{"formula": "Ca2CoAlO5", "sg": "P1", "xc": "r²SCAN+U", "electron mass (at 2° from a) [m_e]": 1.3, "electron mass (at 5° from b) [m_e]": 2.4, "electron mass (at 4° from the normal to the ab plane) [m_e]": 5.0}
{"formula": "CaGaIO6", "sg": "P-31c", "xc": "r²SCAN", "electron mass (in the ab plane) [m_e]": 0.55, "electron mass (along c) [m_e]": 0.77}
{"formula": "Sr2CeTaO6", "sg": "P2_1/c", "xc": "r²SCAN+U", "electron mass (along b) [m_e]": 0.87, "electron mass (at 5° from the normal to the bc plane) [m_e]": 1.1, "electron mass (at 5° from c) [m_e]": 1.1}
{"formula": "RbNiPaSe3", "sg": "Cmcm", "xc": "r²SCAN+rVV10", "electron mass (along a) [m_e]": 5.7}
{"formula": "C7H8BrNO", "sg": "P-1", "xc": "r²SCAN+rVV10", "electron mass (at 7° from b) [m_e]": 2.5, "electron mass (at 18° from the normal to the bc plane) [m_e]": 4.0, "electron mass (at 21° from [101]) [m_e]": 4.2}
{"formula": "Rb5ICl4", "sg": "C2/m", "xc": "r²SCAN+rVV10", "electron mass (at 15° from [10−1]) [m_e]": 0.41, "electron mass (at 4° from [101]) [m_e]": 0.42, "electron mass (along b) [m_e]": 0.43}
{"formula": "Ag2(NO3)Cl", "sg": "Pnma", "xc": "r²SCAN", "electron mass (along b) [m_e]": 0.65, "electron mass (along a) [m_e]": 2.4, "electron mass (along c) [m_e]": 8.4}
{"formula": "CsCaInCl6", "sg": "P312", "xc": "r²SCAN+rVV10", "electron mass (in the ab plane) [m_e]": 0.97, "electron mass (along c) [m_e]": 0.98}
{"formula": "Ba2CdBiSb", "sg": "Cmc2_1", "xc": "r²SCAN+rVV10", "electron mass (along b) [m_e]": 0.15, "electron mass (along c) [m_e]": 0.17, "electron mass (along a) [m_e]": 0.23}
{"formula": "TiSnO4", "sg": "Cmmm", "xc": "r²SCAN", "electron mass (along c) [m_e]": 0.68, "electron mass (along a) [m_e]": 0.81, "electron mass (along b) [m_e]": 0.94}
{"formula": "GaPuO4(OH)2", "sg": "P-1", "xc": "r²SCAN", "electron mass (at 16° from [1−1−1]) [m_e]": 6.2, "electron mass (at 16° from [1−11]) [m_e]": 10, "electron mass (at 24° from [110]) [m_e]": 13}
{"formula": "RbCuPuS3", "sg": "Cmcm", "xc": "r²SCAN+rVV10", "electron mass (along a) [m_e]": 4.0, "electron mass (along c) [m_e]": 6.5}